Simulation summary

- La-Ir-Pt compound La4Ir2Pt (I-42d): DFT (r2SCAN) bulk modulus 70 GPa